amorphous SiO2 with 4.1 OH per nm², reaction [C2H3O2]* + Hf(MeCp)2Me(OMe) → Me* + [C2H3O2]Hf(MeCp)2(OMe) (Hf(MeCp)2Me(OMe) = methoxo(methyl)bis(methylcyclopentadienyl)hafnium) at a full inhibitor layer of acetic acid (bound by AcOH + OH* → C2H3O2* + H2O; 3.4 per nm²), less one molecule per cell,, 1.45 nm² cell by ωB97M-V//r2SCAN+rVV10 (remark: not checked against measurements; an unconfirmed saddle; one patch of a glass that a learned potential made; the slab has a lower form) => ΔETS (vs. separated reactants) 0.97 eV, barrier height measured from the adsorbed state 2.12 eV
bare Mo(110), reaction [C2H5O]* + Hf(NMe2)4 → NMe2* + [C2H5O]Hf(NMe2)3 (Hf(NMe2)4 = tetrakis(dimethylamido)hafnium) at a full inhibitor layer of ethanol (bound by EtOH → C2H5O* + ½ H2; 5.9 per nm²), 1.54 nm² cell by r2SCAN+rVV10 (remark: not checked against measurements; an unconfirmed saddle) => ΔETS (vs. separated reactants) 1.45 eV, barrier height measured from the adsorbed state 2.08 eV